Simulation summary

crystal & symmetry & system & method & remark & result \\
\hline
reaction Ir(EtCp)(chd)* → Ir(chd)* + (EtCp)* on Ir(211) precovered with 7.7 NH per nm² & - & 1.82 nm² cell, chd: 1,3-cyclohexadiene & harmonic transition-state theory on optB88-vdW//rev-vdW-DF2 & the same calculation in rev-vdW-DF2 missed its lab check on clean surfaces' barriers; an adsorbate's ring lies on the surface, and has nearly left its metal; may be too fast, as any rise to the separated fragments isn't counted & log10(kf/s⁻¹) at 200 °C 9.3; log10(kf/s⁻¹) at 300 °C 10.1; log10(kf/s⁻¹) at 400 °C 10.6 \\
monoclinic ZrO2 & No. 14 & calcium-titanium pair (Ca_Zr–Ti_Zr), charge -1, spin 1/2, about C1 symmetry, nucleus: Ti with 6 O at 1.84 to 2.15 Å, part of the defect, 2.83 Å from the atom with the most spin & HSE06 & not checked against measurements; this charge is never the stable one & e²qQ/h of ⁴⁷Ti -18.2 MHz; ηQ 0.62 \\
transition state in the aqueous cleavage of the Si-H bond of Si(SiH3)3-H (a cluster model of silicon) by water & - & no further explicit waters, etchant at 1 mol/L, direct path with no adduct; at this point: Si-O forms, Si-H breaks and H transfer & ωB97M-V/SMD//B3LYP-D4 & - & Si–H(leaving group) Wiberg bond index 0.34; q_IAO(central Si) 0.34 e; IAO partial charge of the leaving hydrogen atom -0.34 e; WBI of the forming Si–O bond 0.46 \\
Q³ α-cristobalite SiO2(101) surface (4.9 SiOH nm⁻²) & - & band of the Si-O stretch of OH bonded to Si (the higher in wavenumber of 2 such; one mode per cell) at the reacting site after the step Mg-O-H* + Hf(NMe2)4 → Mg-O-Hf(NMe2)3* + HNMe2 (earlier: MgCp2 binds at O-H and loses Cp as CpH, then H2O replaces the grafted group's Cp with OH, releasing CpH), in-plane cell area of 1.6 nm² & GGA-PBEsol & such values missed their lab check in r2SCAN+rVV10; the product may have lower forms & harmonic frequency 981 1/cm \\
reaction of the HF2⁻ anion with SiF3–NHBH2 (model compound for SiBN) that cleaves the Si–N linkage in water & - & 3 extra explicit H2O, [etchant] = 1 M, associative pathway & PBE0-D3(BJ)/SMD//B3LYP-D4 & this method missed its lab check; ωB97M-V's Si-N barriers are far below those from measured etch rates & ΔG‡ at 25 °C (maximum rise in G from the reactants or any prior minimum) 50.9 kJ/mol; log10 of the per-bond transition state theory rate in s⁻¹ at 25 °C in 1 M etchant 3.9 \\
TaSi2 & No. 180 & sulfur at an interstitial site, alternative low-energy site, S coordinated by 4 Si and 3 Ta, 0.83 Å from the nearest ideal Si position, with host Si displaced off-lattice & r²SCAN & - & closest S-Si contact 2.07 Å; closest S-Ta contact 2.46 Å \\
ordered Hf0.5Zr0.5O2 & No. 7 & aluminum-aluminum pair (Al_Zr–Al_Zr), polar orthorhombic phase, Hf and Zr in alternate (001) planes, charge -1, spin 1/2, about C1 symmetry, nucleus: Hf with 7 O at 2.06 to 2.33 Å, 3.48 Å from the atom with the most spin & HSE06 & this charge is never the stable one; the isotropic part lacks core polarization & smallest-magnitude principal value of the ¹⁷⁷Hf hyperfine tensor -4.20 MHz; intermediate-magnitude principal value of the ¹⁷⁷Hf hyperfine tensor -4.97 MHz; ¹⁷⁷Hf principal hyperfine coupling constant (largest in magnitude) -5.09 MHz \\
monoclinic HfO2 & - & tellurium incorporated on the oxygen sublattice, charge +2, on the O site with 3 Hf at 2.04 to 2.14 Å, atom: Te with 3 O at 2.17 to 2.78 Å and 8 Hf at 2.60 to 3.47 Å, part of the defect & HSE06 ΔSCF on r2SCAN geometries & such values missed their lab check, which had only other elements & Te 3d core-level shift with respect to Te_O in the 0 charge state 2.61 eV \\
CoCl2(10-14) + 1 CoCl2 unit & - & reaction Co* + 2 Cl* + 2 N2H4(g) → CoCl2(N2H4)2(g) at the added Co atom (originally bonded to 4 Cl), surface area of 1.49 nm² per cell & r2SCAN+rVV10 & not checked against measurements; another spin state is close in energy & overall ΔE per removed atom -1.26 eV \\
bare Co(0001) & - & ordered monolayer of the thiol C18H38S (R-SH → RS* + ½ H2, R = octadecyl), 3.81 molecules per nm², 1 per cell & rev-vdW-DF2 & this kind of calculation missed its lab check; such tilts were far too large & chain tilt angle from the surface normal 49 ° \\
the aqueous cleavage of the Si-O bond of Si(OSiH3)(OH)2-OSiH3 (a cluster model of SiO2) by OH⁻ & - & 1 further explicit water, etchant at 1 mol/L, associative path & LC-ωPBE-D3(BJ)/SMD//B3LYP-D4 & this method missed its lab check; the change with temperature is unreliable; with so few waters the barrier may be far off & log10 of the per-bond transition state theory rate in s⁻¹ at 80 °C in 1 M etchant 4.7 \\
RuTi & Pm-3m & Rh migration by the vacancy mechanism, starting from Rh on Ti's site and a vacancy of Ti, whose lowest pair has Rh moved to Ru's site & r²SCAN & this method missed its lab check; an upper bound & diffusion activation energy at constant vacancy concentration 2.54 eV \\
amorphous ternary oxide containing gallium and zinc in a mole ratio of 2 to 1 & - & O atom (bonded to 1 Ga and 2 Zn at 1.80 to 1.93 Å), defect-free, melt-quenched sample 8 & r²SCAN & such values missed their lab check; a learned potential made the glass; the sign means little, as η is near 1 & C_Q(¹⁷O) -3.84 MHz; asymmetry parameter η of the electric field gradient tensor 0.95 \\
α-Al2O3 & R-3c & Cl on O's site next to Si on Al's site, charge -1, spin 1/2, about C1 symmetry, nucleus: O with 3 Al at 1.82 to 1.88 Å and 1 Si at 2.03 Å, 2.03 Å from the atom with the most spin & HSE06 & - & isotropic ¹⁷O hyperfine constant A_iso -41.1 MHz; ¹⁷O dipolar hyperfine coupling T (A∥ = a_iso + 2T) -8.47 MHz; ¹⁷O NQCC -2.08 MHz; ηQ 0.36; spin-up minus spin-down electron count in the atom's Voronoi cell 0.057 electrons; Ns↑ − Ns↓ in the atom's PAW sphere 0.005 electrons \\
Si–O cleavage reaction Si(CH3)2(OH)–OSi(OH)3 + HF + HCl in water (cluster model of low-k OSG) & - & 1 M pre-complexed etchant, +3 explicit H2O, associative route & ωB97M-V/C-PCM//B3LYP-D4 & this method missed its lab check & ΔG‡ at 25 °C (maximum rise in G from the reactants or any prior minimum) 55.0 kJ/mol; log10 of the per-bond transition state theory rate in s⁻¹ at 25 °C with 1 M preformed etchant complex 3.1 \\
Rh(100) slab, initially bare, with N surface coverage of 0.9 atoms per square nanometre & - & removal of one surface atom as Rh(g), surface area of 1.15 nm² per cell & r2SCAN+rVV10 & not checked against measurements; an upper bound; its electronic state is in doubt & lowest-energy removal cost among the sites examined, any ligands taken off the surface 6.37 eV \\